DFT results

reduced-density amorphous InGaZnO4 (ρ = 5.53 g cm⁻³), O atom (bonded to 2 In and 2 Zn; 2.81 Å from the defect) at an O vacancy holding one H (charge -1; as H on metal; the missing O was bonded to 1 Ga and 2 Zn; nearest metals Ga at 1.8 Å, Zn at 2.1 Å, Zn at 2.6 Å, In at 2.9 Å and Ga at 3.1 Å); r2SCAN (remark: not checked against measurements; a learned potential made the glass; the structure isn't a minimum in HSE06; it may ionize in a larger cell; metals trap two of the electrons, and in HSE06 such forms are almost never as stable as charge +1; includes a lasting rearrangement of the glass; without the cell's charged background, about 0.2 eV higher per unit of positive charge; with the core hole its sign may differ); O 1s binding energy shift in the initial-state approximation, relative to the O mean in the pristine film 0.54 eV; initial-state contribution to the O 1s binding energy shift, referenced to the same atom with no defect present 0.02 eV
gaseous Ru(PhEt)(tBu-dad), PhEt: ethylbenzene, tBu-dad: 1,4-di-tert-butyl-1,4-diazabutadiene; PBE0-D3(BJ); μ 1.03 D; energy of the highest occupied molecular orbital -4.37 eV; computed ε_LUMO − ε_HOMO 3.59 eV; E_ZPVE 1183.7 kJ/mol; S°(298 K) 634 J/(mol K); strongest IR band position (harmonic) 1248 cm⁻¹
amorphous HfO2 with 6.7 OH/nm², reaction Hf(NO3)4 → Hf(NO3)3* + NO3*, surface cell area 1.19 nm²; rev-vdW-DF2//r²SCAN+rVV10 (remark: r2SCAN+rVV10 missed its lab check on barriers; a higher saddle may lie on the way; a lower, reacted state exists; one patch of a glass that a learned potential made); reaction barrier from the adsorbed state 0.28 eV
isolated Au adatom on clean β-Si3N4(0001); transition-state theory on PBEsol with r²SCAN+rVV10's prefactor (remark: the same calculation in r2SCAN+rVV10 missed its lab check on barriers; the surface is metastable, as it has a lower form); surface-diffusion hop rate per path, lowest-barrier direction, 25 °C 3.7e-18 s⁻¹; surface-diffusion hop rate per path, lowest-barrier direction, 100 °C 4e-12 s⁻¹; surface-diffusion hop rate per path, lowest-barrier direction, 250 °C 3e-05 s⁻¹; surface-diffusion hop rate per path, lowest-barrier direction, 400 °C 0.20 s⁻¹
clean Si(001)-2×1, reaction SiHCl3(g) → SiHCl2* + Cl* (dissociative adsorption; the two halves go to the two atoms of one dimer) at whichever two nearby dimer atoms give the lowest path (bare Si and bare Si), 2.36 nm² cell; rev-vdW-DF2//r²SCAN+rVV10 (remark: not checked against measurements); precursor-state adsorption energy before reaction (negative = bound) -0.39 eV; energy change on going from the separated reactants to the product -2.29 eV
alpha-NaHg, r2SCAN-relaxed structure, c < a < b; PBEsol + Boltzmann transport with a constant mean free path (remark: the same calculation in r2SCAN missed its lab check; so anisotropic that a polycrystal's value can lie far from the mean); single-band carrier concentration at 295 K from the absolute value of the mean R_H 1.48 ×10²² cm⁻³; Hall mobility μ_H at 295 K per nanometer of mean free path 2.39 cm² V⁻¹ s⁻¹
bare C54-TiSi2(001), reaction Ru(tmm)(CO)3 → Ru(tmm)(CO)2* + CO* (Ru(tmm)(CO)3 = tricarbonyl(trimethylenemethane)ruthenium) at a full inhibitor layer of aniline (bound by aniline → C6H6N* + H*; 4.5 per nm²), 1.57 nm² cell, gas at 10 Pa; transition-state theory on optB88-vdW//r²SCAN+rVV10 (remark: not checked against measurements; from a constrained structure, not a true saddle; the inhibitors move aside, over an unknown barrier; the slab has a lower form; with estimated vibrations); log10[k(250 °C)/s⁻¹] for the adsorbed precursor state reacting -35.6
isolated As⁰–Bi⁰ atom pair, lowest state found, referenced to the free atoms; scalar-relativistic PBE0 (remark: not checked against measurements); two-body interaction energy at 0.8 Å separation 619.3 eV; two-body interaction energy at 0.9 Å separation 380.6 eV; two-body interaction energy at 1 Å separation 236.9 eV
the gas-phase dissociative ionization e⁻ + TiBr → Ti + Br⁺ + 2 e⁻; CCSD(T)//ωB97X-D3(BJ) (remark: not checked against measurements; includes a large, rough spin-orbit shift; a ground state's spin is unsure); reaction threshold energy from thermochemistry at 0 K 15.24 eV
bare Cu(111) surface versus a methylated amorphous SiO2 surface used to model SiOCH, with 2.8 Si-CH3 and 1.4 OH per nm², initial uptake of (2,4-dimethylpentadienyl)(ethylcyclopentadienyl)ruthenium after the inhibitor (dimethylamino)trimethylsilane (100 Pa; a full layer wherever it stays), p_precursor = 10 Pa; transition-state theory on rev-vdW-DF2//r²SCAN+rVV10 (no better than guessing on published processes) (remark: this method missed its lab check on sticking probabilities; first steps on ideal surfaces, not a film's selectivity; one patch of a glass that a learned potential made; the slab may have a lower form; this approach missed its lab check on selectivity; uptake on Cu(111) may be too high; uptake on SiOCH is rough); log10 of the uptake rate ratio of Cu(111) to SiOCH at 150 °C 13.6; log10 of the uptake rate ratio of Cu(111) to SiOCH at 250 °C 10.3; log10 of the uptake rate ratio of Cu(111) to SiOCH at 350 °C 8.6
cubic Mo (molybdenum) (Im-3m), antimony replacing molybdenum at the pure edge (1/2)⟨111⟩ dislocation, dislocation with b = 1/2⟨111⟩ lying along ⟨112⟩ in the (110) slip plane, defect–image distance 7.7 Å along the line; PBEsol; shortest bond length of Sb at the dislocation core 2.73 Å; net charge of Sb at the dislocation core from Löwdin population analysis -0.03 e; core-centre distance of the minimum-energy site 1.8 Å; ΔV/V (Voronoi) of its most favorable site in the clean core 15.5 %
second transition state in the aqueous oxidation of the In-As bond of In(OH)2(H2O)-AsH2 (a cluster model of InAs) by Cl2, 3 further explicit waters, etchant at 1 mol/L, multistep oxidation; at this point: In-As breaks and 3 H transfers; B3LYP-D4/C-PCM; In(central)–As(leaving) bond length 3.770 Å; magnitude of the imaginary wavenumber 579 cm⁻¹
product complex (PC) for the ligand exchange Ir(CH2CHCH2)(CO)3(g) + BH3(g) → IrH(CO)3(g) + BH2CH2CHCH2(g), spin multiplicity 1; r²SCAN-D4//ωB97X-D3(BJ) (remark: not checked against measurements); ΔH(298 K) relative to separated reactants -95.2 kJ/mol
isolated B⁰–V⁰ atom pair, lowest electronic state found, unrestricted calculation; scalar-relativistic r²SCAN; difference between the numbers of majority- and minority-spin electrons at 0.1 Å 2; difference between the numbers of majority- and minority-spin electrons at 0.9 Å 2; difference between the numbers of majority- and minority-spin electrons at 1 Å 2; difference between the numbers of majority- and minority-spin electrons at 1.1 Å 2; difference between the numbers of majority- and minority-spin electrons at 1.2 Å 2; difference between the numbers of majority- and minority-spin electrons at 1.3 Å 2
orthorhombic antipolar Hf0.5Zr0.5O2 (space group No. 61, Pbca) containing barium on 9.38% of its cation sites and charge-balancing oxygen vacancies on 4.69% of its O sites, unstressed, disorder represented by a single Zr15Hf14Ba3O61 quasirandom cell; r²SCAN+rVV10 (remark: not checked against measurements); smallest of the three pseudocubic lattice parameters 5.069 Å; pseudocubic lattice parameter b_pc, with a_pc ≤ b_pc ≤ c_pc 5.146 Å; longest pseudocubic lattice constant 5.286 Å
the gas-phase dissociative electron attachment e⁻ + SiH3(StBu) → SiH2(StBu)⁻ + H; r²SCAN-D4//ωB97X-D3(BJ) (remark: not checked against measurements); reaction threshold energy from thermochemistry at 0 K 2.00 eV
LaCu4P3 (P4/nmm), r2SCAN structure; r²SCAN + Boltzmann transport with a constant mean free path (remark: this method missed its lab check); single-band carrier concentration at 295 K from the absolute value of the mean R_H 0.554 ×10²² cm⁻³; Hall mobility μ_H at 295 K per nanometer of mean free path 3.45 cm² V⁻¹ s⁻¹
amorphous Si40O70 (SiOₓ, x = 1.75), one Ar atom; transition-state theory on PBE0-D3(BJ) on r²SCAN+rVV10 geometries (remark: not checked against measurements; the glass is a bond-switching model; uncertain by an order of magnitude or more; a real film may be far more permeable); dilute-gas permeability at 200 °C (log10 of the value in mol/(m s Pa), median of 5 cells) -27.9; dilute-gas permeability at 400 °C (log10 of the value in mol/(m s Pa), median of 5 cells) -23.8; dilute-gas permeability at 900 °C (log10 of the value in mol/(m s Pa), median of 5 cells) -19.6
fcc Cu(111) slab with one H adsorbate atom per surface supercell, surface unit cell of area 89 Å²; PBEsol + Boltzmann transport (remark: the same calculation in r2SCAN missed its lab check); surface diffuseness 1 − p (0 = fully specular) 0.372; (ρ_film − ρ_0)·t/2 for a thick film with two identical surfaces 4.29 μΩ cm nm; diffuse scattering cross-section per defect, σ_diff 15.1 Å²; excess ρ·t over the clean surface for a normalized defect density of 1 nm⁻² 1.75 μΩ cm nm
an adlayer of CH3C on Si/Ti-terminated Ti5Si3(0001), 1.44 nm² cell; optB88-vdW//rev-vdW-DF2 (remark: not checked against measurements; the program warned about an electronic state); average formation energy per adsorbate with respect to CH4 and H2 gases, 0.7 adsorbates/nm² 0.71 eV
4H-carborundum, oxygen dopant on a carbon site, 4H polytype, charge +1, spin 1/2, on the hexagonal site of C, about Cs symmetry, nucleus: Si with 3 C at 1.85 Å, with the most spin; HSE06 (remark: the isotropic part lacks core polarization); isotropic ²⁹Si hyperfine parameter A_iso -329 MHz; axial spin-dipolar term b of the ²⁹Si A-tensor (A∥ = a_iso + 2b) -62.1 MHz
gas-phase reaction Zr(N(CH3)2)4 + cyclo[CH2SiH2CH2SiH2] → Zr(CH2SiH2CH2SiH2N(CH3)2)(N(CH3)2)3, second reactant: a molecular model of a carbosilane ring of two Si; surface modeled: a low-k organosilicate; ωB97M-V//ωB97X-D3(BJ) (remark: not checked against measurements; the new group bends back onto the metal, which a surface may not allow); molar reaction enthalpy Δ_rH at T = 298 K -88.0 kJ/mol; ΔG_rxn (100 °C, 1 bar) -9.0 kJ/mol; ΔG_rxn (200 °C, 1 bar) 11.2 kJ/mol; ΔG_rxn (300 °C, 1 bar) 31.0 kJ/mol; ΔG_rxn (400 °C, 1 bar) 50.4 kJ/mol
clean GaN(11-20), reaction Ge (adatom) + Ga (top layer) → Ge (top layer) + Ga (adatom) (incorporation of an adatom), 1.14 nm² cell; RPBE//r²SCAN+rVV10 (remark: not checked against measurements); energy of incorporation, negative when favorable -0.52 eV
alpha-quartz silicon(IV) oxide, carbon–lithium defect pair (C_Si–Li_i), C1-symmetric defect with net charge -1; PBEsol at r²SCAN's lattice; average distance between the defect C atom and 2 neighboring O atoms 1.345 Å
amorphous Al2O3 with 7.2 OH/nm², reaction EtI → I* + C2H5* (EtI = iodoethane), surface cell area 1.11 nm²; HSE06-D3(BJ)//r²SCAN+rVV10 (remark: r2SCAN+rVV10 missed its lab check on barriers; one patch of a glass that a learned potential made; other bonds change too; the slab has a lower form); reaction barrier from the adsorbed state 1.46 eV; E_TS relative to the separated reactants 0.69 eV
gas-phase ion-pair formation e⁻ + Ru(CO)(PMe3) → Ru(CO)⁻ + PMe3⁺ + e⁻; B2GP-PLYP-D3(BJ)//ωB97X-D3(BJ) (remark: not checked against measurements; a ground state's spin is unsure; spin-contaminated); reaction threshold energy from thermochemistry at 0 K 8.87 eV
clean Si0.5Ge0.5(001)-2×1, band of the antisymmetric deformation of SiH3 bonded to Si (2 modes per cell) at the reacting site after the step SiH4(g) → SiH3* + H* (at the two atoms of one dimer (bare Si and bare Si)), 2.5 nm² surface cell; rev-vdW-DF2 (remark: the product may have lower forms); intensity-weighted harmonic frequency ΣI_iω_i/ΣI_i 903 cm⁻¹
hexagonal Zr (zirconium) (P6_3/mmc), nitrogen interstitial defect, N absorbed from N2 gas into its preferred site, coordinated to 6 Zr; RPBE on rescaled r²SCAN geometries (remark: the same calculation in r2SCAN missed its lab check on heats of solution); energy of solution ΔE_sol (ZPE not included) -3.34 eV; dissolution energy with r2SCAN zero-point correction -3.32 eV
the reaction SiHCH3* → SiCH3* + H* on Si-terminated ZrSi2(021) (axes c < a < b); harmonic transition-state theory on optB88-vdW//rev-vdW-DF2 (remark: the same calculation in rev-vdW-DF2 missed its lab check on barriers); log10 of the forward rate coefficient in s⁻¹ at 200 °C 10.6; log10 of the forward rate coefficient in s⁻¹ at 300 °C 11.1; log10 of the forward rate coefficient in s⁻¹ at 400 °C 11.4; lg(k_rev/s⁻¹) at 300 °C, site-normalised, unit coverages 7.3
one Ta adatom on free-standing monolayer 1H-MoS2 carrying a columnar O double substitution of S; rev-vdW-DF2 on r²SCAN+rVV10 geometries (remark: not checked against measurements; a lower state that displaces an atom of the sheet isn't counted); penetration barrier through the sheet from the most stable site 2.92 eV
orthorhombic NbPS (Immm), r2SCAN-optimized geometry with lattice parameters a < b < c; LAK; ballistic-limit conductance per cross-sectional area, current crossing the (001) plane 0.174 ×10¹⁵ S/m²; ballistic-limit conductance per cross-sectional area, current crossing the (100) plane 0.363 ×10¹⁵ S/m²; ballistic-limit conductance per cross-sectional area, current crossing the (010) plane 0.327 ×10¹⁵ S/m²; ballistic-limit conductance per cross-sectional area, current crossing the (110) plane 0.374 ×10¹⁵ S/m²; ballistic-limit conductance per cross-sectional area, current crossing the (101) plane 0.356 ×10¹⁵ S/m²; ballistic-limit conductance per cross-sectional area, current crossing the (011) plane 0.324 ×10¹⁵ S/m²
orthorhombic Ni5Al3 (Cmmm), stoichiometric, a < b; PBEsol + transition-state theory with r²SCAN vibrations (remark: the same calculation in r2SCAN missed its lab check on diffusion in compounds; a lower path may exist); Arrhenius activation energy of the a-axis net-transport diffusion coefficient (not the tracer one) of Ni at 300 °C 2.41 eV; log₁₀ of the a-axis Ni diffusivity for net mass transport (not the tracer diffusivity) in cm²/s at 100 °C -34.2; log₁₀ of the a-axis Ni diffusivity for net mass transport (not the tracer diffusivity) in cm²/s at 300 °C -22.8; log₁₀ of the a-axis Ni diffusivity for net mass transport (not the tracer diffusivity) in cm²/s at 400 °C -19.7